Computed values

## slab model of the orthorhombic Pca21 Hf0.5Zr0.5O2 (011) surface (free-standing, 8 cation layers), polar axis c, Hf and Zr in alternate planes, with 2 × (O replaced by 2 F) on each face per 37 Å² cell
PBEsol on r²SCAN+rVV10 geometries results
remark: not checked against measurements
energy of the uncleaved crystal above the bulk monoclinic phase (space group P21/c): 55.2 meV per cation
vacuum level of the positively polarized surface relative to the negatively polarized surface: -1.49 eV

## a free-standing (001) film of 2 cation layers cut from polar orthorhombic (Pca21) ZrO2, polar axis c, with 1 × (F⁻ added on the positive face and O replaced by F on the negative face) per 27 Å² cell, faces named by its polarization as cut
HSE06 on r²SCAN+rVV10 geometries results
remark: not checked against measurements
energy of the uncleaved crystal above the bulk monoclinic phase (space group P21/c): 62.7 meV per cation

## slab model of the orthorhombic Pca21 HfO2 (111) surface (free-standing, 5 cation layers), polar axis c, with 6 H2O taken up on each face per 45 Å² cell
PBEsol on r²SCAN+rVV10 geometries results
remark: not checked against measurements
energy of the uncleaved crystal above the bulk monoclinic phase (space group P21/c): 60.0 meV per cation